Simulation summary

amorphous Al2O3 with 7.2 OH per nm², surface Al atom (bonded to 5 O, and to F of the adsorbate; 2.0 Å below the adsorbate-free surface's top heavy atom) beside intact adsorbed SiMe3F, coverage 0.90 per nm² / HSE06 ΔSCF on r2SCAN+rVV10 geometries (remark: its lab check passed, but had no case like this; one small patch, and a learned potential made the glass; the surface is metastable, as it has a lower form) / XPS chemical shift of Al 2p3/2 from the substrate component 0.94 eV